Compound & System & Method & Remark & Gibbs energy of the reactant complex relative to the separated reactants (25 °C) [kJ/mol] & Gibbs energy of the first transition state relative to the separated reactants (P-F forms and H transfer, 25 °C) [kJ/mol] & Gibbs energy of the intermediate relative to the separated reactants (adduct, 25 °C) [kJ/mol] & Gibbs energy of the second transition state relative to the separated reactants (P-O breaks and 3 H transfers, 25 °C) [kJ/mol] & Gibbs energy of the product complex relative to the separated reactants (25 °C) [kJ/mol] \\
\hline
P–O scission by HF2⁻(aq) in PO(OH)2-OSi(OH)3 (PSG cluster model) & plus 3 explicit H2O, etchant conc. 1 M, proceeding associatively & LC-ωPBE-D3(BJ)/SMD//B3LYP-D4 & this method missed its lab check & -25.4 & 81.9 & 62.0 & 84.5 & -14.3 \\